DFT results

With RPBE, we obtain for Zn adatom on bare TiN(111), Ti-terminated (adsorption only, no surface reaction) (remark: the same calculation in r2SCAN+rVV10 missed its lab check; the slab's magnetism may be an artefact) a binding energy against the free atom (positive if bound) of 1.21 eV.
Calculations on a single Ru adatom on graphene (unreacted with the surface) with rev-vdW-DF2 (remark: the same calculation in r2SCAN+rVV10 missed its lab check) yield a binding energy against the free atom (positive if bound) of 1.83 eV.
With r2SCAN+rVV10, we obtain for a single Mo adatom on Ru(0001), with a full layer of H in fcc hollows (including any reaction with the surface) (remark: this method missed its lab check; it reacts with the surface, and a lower structure may well be missing) a binding energy against the free atom (positive if bound) of 3.47 eV.
With PBEsol, we obtain for an adsorbed Cu monomer on clean TaN(100) (cubic, distorted) (adsorption only, no surface reaction) (remark: the same calculation in r2SCAN+rVV10 missed its lab check; a soft, vacancy-free slab, unlike the real crystal) a binding energy against the free atom (positive if bound) of 2.39 eV.
Calculations on a single W adatom on monolayer h-BN (unreacted with the surface) with PBEsol (remark: the same calculation in r2SCAN+rVV10 missed its lab check) yield a binding energy against the free atom (positive if bound) of 0.32 eV.
With PBEsol, we obtain for a single Rh adatom on monolayer 1T-SnS2 (unreacted with the surface) (remark: the same calculation in r2SCAN+rVV10 missed its lab check) a binding energy against the free atom (positive if bound) of 5.71 eV.
Calculations on a single Ir adatom on Si(111), with one CH3 on each top Si atom (unreacted with the surface) with PBEsol (remark: the same calculation in r2SCAN+rVV10 missed its lab check; may include a change of the surface itself; an atom lies within the surface; rests on an intact structure that is metastable against reacting with the surface) yield a binding energy against the free atom (positive if bound) of 4.87 eV.
Calculations on a single Mo adatom on fluorinated α-Al2O3(0001), with 15.3 bridging F per nm² (adsorption only, no surface reaction) with r2SCAN+rVV10 (remark: this method missed its lab check) yield a binding energy against the free atom (positive if bound) of 0.15 eV.